First-principles data

Ga2AlBN4 in Cm was studied in DFT (LDA), where its orientationally averaged effective hole mass (harmonic average) equals 0.625 m₀. Within DFT-PBE, RbLi6BiO6 in R-3m (using the KLi6BiO6 cell parameters) is found to have an orientationally averaged effective hole mass (harmonic average) of 1.709 m₀. Within DFT-PBEsol, ordered Sn0.25Si0.75O2 in P2/m is found to have an orientationally averaged effective hole mass (harmonic average) of 1.318 m₀. MgCd2SSe2 in Imm2 was studied in GLLB-SC (remark: doubtful), where its orientationally averaged effective hole mass (harmonic average) equals 0.434 m₀. SnZrO3 in P4mm was studied in DFT-PBEsol, where its orientationally averaged effective hole mass (harmonic average) equals 0.518 m₀. Within DFT-PBEsol, ordered Hf0.5Zr0.5GeO4 in Pmm2 (remark: doubtful) is found to have an orientationally averaged effective hole mass (harmonic average) of 1.026 m₀. In the lab, BiCuSeO (P4/nmm) shows a hole mass of 0.8 m_e (polycrystal, 298 K, density-of-states, undoped, single parabolic band analysis with acoustic phonon scattering, Seebeck and carrier concentration). Within DFT (LDA), BiCuSeO in P4/nmm (remark: doubtful: the gap is so narrow that the bands may be inverted) is found to have an orientationally averaged effective hole mass (harmonic average) of 0.530 m₀. ordered Ga0.4Al0.6P0.4As0.6 in Imm2 (-1% (100) biaxial strain) was studied in DFT-PBE, where its orientationally averaged effective hole mass (harmonic average) equals 0.339 m₀, its strain energy equals 2.231 meV per atom and its ⟨σ∥⟩ (tension positive) equals -1.556 GPa. Within rev-vdW-DF2, Ge2Bi2Te5 in R3m (+2.25% biaxial strain in the (0001) plane, other dimensions held) (remark: doubtful: the gap is so narrow that the bands may be inverted) is found to have an orientationally averaged effective hole mass (harmonic average) of 0.270 m₀. Within rev-vdW-DF2, ordered InSe0.5S0.5 in P-6m2 (-2% (0001) biaxial strain) is found to have an orientationally averaged effective hole mass (harmonic average) of 0.227 m₀, a strain energy of 5.911 meV per atom and a ⟨σ∥⟩ (tension positive) of -1.704 GPa. GaAl2BN4 in Pm was studied in DFT-PBE, where its orientationally averaged effective hole mass (harmonic average) equals 0.609 m₀. Within DFT-PBE, YScGaN3 in P3m1 is found to have an orientationally averaged effective hole mass (harmonic average) of 0.637 m₀. tantala in Cmmm (+3% (001) biaxial strain) was studied in SCAN, where its orientationally averaged effective hole mass (harmonic average) equals 2.286 m₀. Within DFT (LDA), anatase HfO2 in I41/amd (-0.5% biaxial strain in the (001) plane) (remark: doubtful) is found to have an orientationally averaged effective hole mass (harmonic average) of 1.115 m₀. HfSn3S8 in C2/m (+1.5% (100) biaxial strain) was studied in r²SCAN+D3(BJ), where its orientationally averaged effective hole mass (harmonic average) equals 0.691 m₀, its strain energy equals 4.887 meV per atom and its ⟨σ∥⟩ (tension positive) equals 2.294 GPa. Within DFT-PBE, GeTaNbO6 in P42nm is found to have an orientationally averaged effective hole mass (harmonic average) of 0.923 m₀.